Simulation summary

Task: estimate the vdW-DF3-opt2 result for the (110) facet of monoclinic CaBiS2Br in C2/m, monoclinic (7.7 Å thick film).
Answer: electron affinity (EA) 4.13 eV

Q: What does r2SCAN give for the (11-20) surface of Rb2LiCoCl6 in P-3m1 (13.7 Å film)?
A: The electron affinity (EA) is 4.96 eV.

Task: estimate the HLE17 result for the (0001) facet of rhombohedral indium(III) oxide (7.3 Å thick film).
Answer: electron affinity (EA) 5.56 eV
Measurements on In2O3 (Ia-3) find an electron affinity of 4.5 eV.

Q: What does LDA give for the (110) facet of beta-TaNO in P21/c, monoclinic (10.5 Å thick film)?
A: The electron affinity (EA) is 3.81 eV.

Q: What does r2SCAN+rVV10 give for a 2D form of MnPt3O8?
A: The electron affinity (EA) is 5.83 eV.

Q: What does r2SCAN+D4 give for a 2D form of triclinic LiCN4H2O in P-1, triclinic (1L nanosheet)?
A: The electron affinity (EA) is 1.35 eV.

Q: What does r2SCAN give for the (100) facet of monoclinic CdHgZnS3 in P21, monoclinic (12.0 Å thick film)?
A: The electron affinity (EA) is 4.33 eV.

Q: What does rVV10 give for a 2D form of triclinic Si2Te2I in P-1, triclinic (4 layers thick)?
A: The electron affinity (EA) is 3.83 eV.

Task: estimate the HSE06 result for the (101) facet of tetragonal gadolinium oxytelluride in I4/mmm, tetragonal (3.7 Å thick film).
Answer: electron affinity (EA) 1.47 eV

Task: estimate the r2SCAN+D4 result for the (010) surface of Sr2CdTeO6 in C2/m (8.6 Å film).
Answer: electron affinity (EA) 4.42 eV

Q: What does HISS give for a sheet of InAlS3 in Cmc21 (1 layer)?
A: The electron affinity (EA) is 4.17 eV.

Q: What does PBEsol give for the (11-20) surface of SrMg2As2 in P-3m1 (4.4 Å film)?
A: The electron affinity (EA) is 2.97 eV.

Q: What does r2SCAN+rVV10 give for the (100) facet of orthorhombic Rb2MgHF3 in Immm, orthorhombic (8.1 Å thick film)?
A: The electron affinity (EA) is 0.36 eV.

Q: What does r2SCAN+D3(BJ) give for a 2D form of monoclinic ZrPtSe2Te2 in Cm, monoclinic (1L nanosheet) (remark: doubtful)?
A: The electron affinity (EA) is 4.72 eV.

Q: What does PBEsol give for the (11-20) facet of trigonal Ga3AlP2Sb2 in P3m1, trigonal (4.1 Å thick film)?
A: The electron affinity (EA) is 3.91 eV.

Q: What does r2SCAN give for the (100) facet of tetragonal Ga3NP2 in I-4m2, tetragonal (7.3 Å thick film)?
A: The electron affinity (EA) is 4.43 eV.

Task: estimate the PBEsol result for the (010) facet of monoclinic Ag2HgSnS3Te in Cm, monoclinic (4.1 Å thick film).
Answer: electron affinity (EA) 4.90 eV

Task: estimate the HSE06 result for the (010) surface of Mg2ZnTe3 in Cc (6.7 Å film).
Answer: electron affinity (EA) 3.36 eV

Task: estimate the HSE06 result for the (110) surface of Eu2RuH6 in Fm-3m (5.2 Å film).
Answer: electron affinity (EA) 1.81 eV

Task: estimate the HSE06 result for the (10-10) facet of trigonal Be3ZnCd2Se3Te3 in P31m, trigonal (18.3 Å thick film).
Answer: electron affinity (EA) 3.32 eV

Task: estimate the r2SCAN result for the (010) facet of monoclinic CdHgZnSe3 in Cm, monoclinic (4.2 Å thick film).
Answer: electron affinity (EA) 3.80 eV

Task: estimate the PBEsol+D3 result for the (100) surface of Cd3Hg2Te5 in Imm2 (9.2 Å film).
Answer: electron affinity (EA) 3.97 eV

Q: What does HSE06 give for the (001) facet of tetragonal Cu4ZrS4 in I-42m, tetragonal (21.4 Å thick film)?
A: The electron affinity (EA) is 4.26 eV.

Task: estimate the r2SCAN+D3(BJ) result for a 2D form of orthorhombic C2N2H5Cl in Cmc21, orthorhombic (2 layers thick) (remark: doubtful).
Answer: electron affinity (EA) 2.83 eV

Q: What does HSE06 give for a thin (110)-oriented layer of lead dioxide (ca. 9 Å thick) (remark: doubtful: this k-mesh is coarse for a metal)?
A: The electron affinity (EA) is 6.50 eV.

Task: estimate the HSE06 result for the (101) facet of tetragonal BaMg2Bi2 in I4/mmm, tetragonal (8.8 Å thick film).
Answer: electron affinity (EA) 3.33 eV

Task: estimate the PBEsol result for the (11-20) surface of ZrTa2SiC4 in P3m1 (6.7 Å film).
Answer: electron affinity (EA) 3.68 eV

Task: estimate the r2SCAN result for the (001) facet of tolovkite (IrSbS) (15.1 Å thick film).
Answer: electron affinity (EA) 4.50 eV

Q: What does HSE06 give for the (110) surface of MgLa2O4 in Cmce (5.0 Å film)?
A: The electron affinity (EA) is 1.08 eV.

Task: estimate the PBEsol result for the (100) surface of AgInS2 in Pmn21 (8.2 Å film).
Answer: electron affinity (EA) 4.64 eV

Q: What does LDA give for the (10-10) facet of hexagonal Ca2Pd in P-62m, hexagonal (6.8 Å thick film)?
A: The electron affinity (EA) is 1.78 eV.

Task: estimate the PBEsol result for the (11-20) facet of rhombohedral CdAlSbSe in R3m, rhombohedral (15.2 Å thick film).
Answer: electron affinity (EA) 4.16 eV